CrCo3 (space group P63/mmc), (0001) surface, 7.8 Å film by r2SCAN (remark: doubtful: it includes the strain energy of another functional's geometry) => surface energy 2.81 J/m2
VMoF6 (space group R-3), (10-10) surface, 7.4 Å film by LDA+U (remark: doubtful: it includes the strain energy of another functional's geometry) => surface energy 1.20 J/m2
Y2ScIn2 (space group P4/mbm), (100) surface, 7.8 Å film by BEEF-vdW (remark: doubtful: it includes the strain energy of another functional's geometry) => surface energy 1.29 J/m2
trigonal GaBN2(11-20) (space group P3m1), thickness t = 7.2 Å by SevenNet-0 (machine-learned potential) => surface energy 0.44 J/m2